Q: What does HSE06 give for AuSr2N (No. 166)?
A: The calculated smallest direct gap is 1.332 eV.

Q: What does MACE-MPA-0 (machine-learned potential) give for FeNbTa (No. 74)?
A: The isotropic shear modulus μ (Hill approximation) is 53.96 GPa, the Young's modulus (Voigt–Reuss–Hill average) is 148.3 GPa, the Poisson's ratio (Voigt–Reuss–Hill average) is 0.374, the longitudinal acoustic velocity (polycrystalline average) is 4.843 km s⁻¹, the S-wave velocity of the polycrystalline material is 2.173 km s⁻¹ and the θD from elastic constants is 289.8 K.

Task: estimate the PET-MAD-S 1.6 (machine-learned potential) result for β-MoGe2 (I4/mmm) (-3.6% uniaxial strain along [100], other dimensions held) (remark: without LO-TO splitting).
Answer: highest optical phonon frequency at Γ 255 cm^-1

Task: estimate the r2SCAN result for ordered Zr0.5Ti1.5CS (No. 156).
Answer: lattice parameter a 3.264 Å, unit-cell parameter c 11.47 Å, ρ 5.066 g/cm³ and average nearest-neighbor distance 2.276 Å